crystal  space group  theory  remark  result
MoPd  Pmma, no. 51  DFT-r2SCAN  -  bulk modulus 247 GPa
SrPtAl11  C2/m, no. 12  DFT-r2SCAN  -  states at the Fermi level 0.34 per eV per atom
La4CoN  C2/m, no. 12  r2SCAN+rVV10  -  electrons per atom (filled shells, La 5d) 2.0; band centre from the Fermi level (filled shells, La 5d) -1.70 eV; electrons per atom (filled shells, La 4f) 0.2; band centre from the Fermi level (filled shells, La 4f) -1.69 eV; electrons per atom (filled shells, Co 3d) 7.9; band centre from the Fermi level (filled shells, Co 3d) -1.90 eV
BiTiGeO6  P-31c, no. 163  DFT-r2SCAN  -  formation energy -2.02 eV per atom
Ge2OF2  C2/m, no. 12  r2SCAN+rVV10  -  energy above hull 71 meV/atom; cohesive energy 4.38 eV/atom; density 4.19 g/cm³
Cr(SeO3)2  P2_1/c, no. 14  r2SCAN+U  -  formation energy -1.25 eV per atom
Mg2InSb2  P-3m1, no. 164  r2SCAN+rVV10  metallic, and in good metals electrons carry most of the heat  bulk over shear modulus 3.80; longitudinal sound speed 3.41 km/s; transverse sound speed 1.51 km/s; mean sound speed 1.70 km/s; Debye temperature 168 K; minimum lattice thermal conductivity 0.39 W/(m K)
C12H16Br4CuN2  P-1, no. 2  DFT-HSE06  -  sizes of the largest moments within atomic spheres (Cu) 0.60 μB
caesium hydrogen sulphate  P2_1/m, no. 11  DFT-HSE06  -  calculated least direct gap 7.58 eV; calculated band gap with spin-orbit coupling 7.58 eV
BaCeTi2O5  P4/mmm  r2SCAN+U  -  mean Bader charge (Ba) 1.56 e; mean Bader charge (Ce) 1.84 e; mean Bader charge (Ti) 1.77 e; mean Bader charge (O) -1.39 e
CaFe2(SeO3)4  P1, no. 1  r2SCAN+U shifted to the HSE06 gap  -  refractive index at 589 nm (at 26° from b) 1.93; refractive index at 589 nm (at 13° from c) 2.05; refractive index at 589 nm (at 14° from a) 2.10
La(SH)3  P6_3/m, no. 176  DFT-r2SCAN  -  energy above hull 0.0 meV/atom; cohesive energy 3.86 eV/atom; density 3.17 g/cm³
Mg3Pt2AuGa3  P-62m, no. 189  DFT-r2SCAN  -  electrons per atom (filled shells, Ga 4p) 2.6; band centre from the Fermi level (filled shells, Ga 4p) -3.60 eV
VMoCoPt  Pmmm  DFT-r2SCAN  -  plasma frequency 5.12 eV; rms Fermi velocity 5.08 ×10⁵ m/s; resistivity times mean free path 10.0 ×10⁻¹⁶ Ω m²; lowest plasma frequency 4.60 eV; highest plasma frequency 5.62 eV; resistivity times mean free path along best axis 8.05 ×10⁻¹⁶ Ω m²
Sr5Ir6O18  Im-3, no. 204  DFT-r2SCAN  -  density 7.77 g/cm³
RbAgS  P6_3/mmc, no. 194  r2SCAN+rVV10 shifted to the HSE06 gap  -  refractive index at long wavelengths 2.29; electronic permittivity 5.22; refractive index at 589 nm 2.38; birefringence at long wavelengths 0.421; birefringence at 589 nm 0.458; onset of direct absorption at 1 per μm 1.44 eV